First-principles data

r²SCAN run on Sn4TeSe3 in Pm, No. 6 finished: r2SCAN electronic dielectric constant = 16.70
r²SCAN+rVV10 run on BaZnBiAs in I4/mmm, (102) surface finished: surface energy per unit area = 0.67 J/m2
r²SCAN run on Sc2Ir5GaB2 in P4/mbm, No. 127 finished: K0 = 250 GPa
r²SCAN run on Hf4BC3 in Pm-3m, No. 221, no spin finished: average volume per atom = 12.8 Å³ per atom
r²SCAN run on Ti2TaMo2 in R-3m, No. 166, (11-26) slab finished: electron work function = 3.80 eV
the study of adsorption in HSE06+D4 (starting from r²SCAN's structures) run on MgRh3 in Imm2, (101) surface (remark: on one of two sides that nearly tie) finished: H adsorption energy (HSE06+D4) = -0.90 eV
r²SCAN run on Sr3Pt3Zn2 in Cmcm finished: K0 = 67 GPa
r²SCAN run on ScNi4Zn in F-43m, No. 216 finished: K0 = 168 GPa
r²SCANh run on Mg17CdZn18Se18S18 in P3m1, No. 156 finished: computed band gap in the presence of spin-orbit coupling = 3.03 eV, density ρ = 3.74 g/cc, energy relative to competing phases = 24 meV atom⁻¹
r²SCAN+D4 run on VSCl in Pmmn, No. 59, (010) slab finished: surface energy per unit area = 0.40 J/m2
r²SCAN, against HSE06's band edges run on barium tetragermanate-type BaSi4O9 in P321, No. 150, Ge interstitial (Ge(i)) finished: donor ionisation energy (EC − ED) = 1.98 eV, energy separation between the deepest defect level and the nearest band edge = 2.88 eV
r²SCAN+rVV10 run on Na3ZrNbSi3O12 in Cc, No. 9 finished: magnetic moment per atom = 0.00 Bohr magnetons per atom
r²SCAN run on lanthanum iron garnet (La3Fe5O12) finished: computed band gap = 1.61 eV
r²SCAN run on SrAg9Ga2 in I41/amd, No. 141, (310) slab finished: surface energy per unit area = 0.87 J/m2
r²SCAN+rVV10 run on BiSb3F20 in C2, No. 5 finished: density ρ = 4.97 g/cc, energy relative to competing phases = -3 meV atom⁻¹, cohesive energy = 3.52 eV/atom
r²SCAN run on Ag2HgGeSeS3 in Pc, No. 7 finished: average volume per atom = 23.9 Å³ per atom